Computed values

Q: What does transition-state theory on r2SCAN+rVV10 give for tetrakis(dimethylamido)hafnium adsorbed on a full inhibitor layer of benzoic acid (bound by PhCOOH → C7H5O2* + ½ H2; 2.0 per nm²) on bare tungsten(110) (supercell area of 1.48 nm²) (remark: not checked against measurements; with estimated vibrations)?
A: The Arrhenius activation energy for molecular desorption (250 °C) is 0.79 eV, the log10 of the pre-exponential factor for molecular desorption in s⁻¹ at 250 °C is 19.1, the common logarithm of k_des in s⁻¹ for the molecularly adsorbed species leaving intact at 150 °C is 9.6, the common logarithm of k_des in s⁻¹ for the molecularly adsorbed species leaving intact at 250 °C is 11.5 and the common logarithm of k_des in s⁻¹ for the molecularly adsorbed species leaving intact at 350 °C is 12.7.

Task: estimate the transition-state theory on optB88-vdW//r2SCAN+rVV10 result for bis(N,N'-diisopropylacetamidinato)manganese adsorbed on a full inhibitor layer of (dimethylamino)trimethylsilane (bound by SiMe3(NMe2) + H* → SiC3H9* + C2H7N; 0.7 per nm²) on methylated amorphous SiO₂ with 2.8 Si-CH₃/nm² and 1.4 OH/nm² (model of SiOCH) (supercell area of 1.45 nm²) (remark: not checked against measurements; one patch of a glass that a learned potential made; the slab may have a lower form; with estimated vibrations).
Answer: Arrhenius activation energy for molecular desorption (250 °C) 1.30 eV, common logarithm of k_des in s⁻¹ for the molecularly adsorbed species leaving intact at 150 °C 4.4, common logarithm of k_des in s⁻¹ for the molecularly adsorbed species leaving intact at 250 °C 7.4 and common logarithm of k_des in s⁻¹ for the molecularly adsorbed species leaving intact at 350 °C 9.4

Task: estimate the transition-state theory on rev-vdW-DF2//r2SCAN+rVV10 result for MoO2Cl2 adsorbed on a full inhibitor layer of butanethiol (bound by BuSH + F* → C4H9S* + HF; 4.2 per nm²) on amorphous HfO2 with 6.7 F per nm² (1.19 nm² cell) (remark: not checked against measurements; one patch of a glass that a learned potential made; the slab has a lower form; with estimated vibrations).
Answer: Arrhenius activation energy for molecular desorption (400 °C) 0.76 eV, common logarithm of k_des in s⁻¹ for the molecularly adsorbed species leaving intact at 250 °C 10.6 and common logarithm of k_des in s⁻¹ for the molecularly adsorbed species leaving intact at 400 °C 12.3

Task: estimate the transition-state theory on optB88-vdW//r2SCAN+rVV10 result for TiBr4 adsorbed on a full inhibitor layer of butanethiol (bound by BuSH → C4H9S* + ½ H2; 5.7 per nm²) on bare ruthenium(0001) (supercell area of 1.57 nm²) (remark: not checked against measurements; with estimated vibrations).
Answer: Arrhenius activation energy for molecular desorption (400 °C) 0.70 eV, common logarithm of k_des in s⁻¹ for the molecularly adsorbed species leaving intact at 250 °C 10.0, common logarithm of k_des in s⁻¹ for the molecularly adsorbed species leaving intact at 400 °C 11.5 and common logarithm of k_des in s⁻¹ for the molecularly adsorbed species leaving intact at 550 °C 12.5

Q: What does transition-state theory on optB88-vdW//r2SCAN+rVV10 give for H2 adsorbed on a full inhibitor layer of HCOOH (bound by HCOOH → CHO2* + ½ H2; 5.6 per nm²) on bare TiN(100) (1.78 nm² cell) (remark: r2SCAN+rVV10 missed its lab check on layers' densities and losses)?
A: The Arrhenius activation energy for molecular desorption (250 °C) is 0.02 eV, the common logarithm of k_des in s⁻¹ for the molecularly adsorbed species leaving intact at 150 °C is 12.5, the common logarithm of k_des in s⁻¹ for the molecularly adsorbed species leaving intact at 250 °C is 12.6, the common logarithm of k_des in s⁻¹ for the molecularly adsorbed species leaving intact at 350 °C is 12.6 and the common logarithm of k_des in s⁻¹ for the molecularly adsorbed species leaving intact at 450 °C is 12.6.

Q: What does transition-state theory on rev-vdW-DF2//r2SCAN+rVV10 give for tricarbonyl(trimethylenemethane)ruthenium adsorbed on a full inhibitor layer of 1-hexene (bound by BuCHCH2 → C6H11* + ½ H2; 2.7 per nm²) on bare Cu(111) (1.48 nm² cell) (remark: not checked against measurements; with estimated vibrations)?
A: The Arrhenius activation energy for molecular desorption (250 °C) is 0.52 eV, the common logarithm of k_des in s⁻¹ for the molecularly adsorbed species leaving intact at 150 °C is 11.3 and the common logarithm of k_des in s⁻¹ for the molecularly adsorbed species leaving intact at 250 °C is 12.5.